First-principles data

4H-CSi in P6<sub>3</sub>mc, chromium dopant on a silicon site (Cr<sub>Si</sub>), 4H polytype, charge -2, spin 2, on the quasi-cubic site of Si, about C3v symmetry, nucleus: Si with 4 C at 1.81 to 1.90 Å, 3.08 Å from the atom with the most spin, mean of 6 alike by r2SCAN on HSE06 geometries (remark: the isotropic part lacks core polarization) → Si-29 contact hyperfine constant -12.1 MHz, silicon-29 dipolar hyperfine coupling constant (A∥ − A<sub>iso</sub>)/2 -0.41 MHz
β-N<sub>4</sub>Si<sub>3</sub>, magnesium dopant on a silicon site neighboring an oxygen dopant on a nitrogen site (Mg<sub>Si</sub>–O<sub>N</sub>), charge 0, spin 1/2, on the N site with 3 Si at a mean 1.74 Å, about C1 symmetry, nucleus: Si with 4 N at 1.72 to 1.74 Å, 1.74 Å from the atom with the most spin, the lower in isotropic coupling's size of 2 such by DD-PBE0 on HSE06 geometries (remark: the isotropic part lacks core polarization) → Si-29 contact hyperfine constant 27.3 MHz, silicon-29 dipolar hyperfine coupling constant (A∥ − A<sub>iso</sub>)/2 0.38 MHz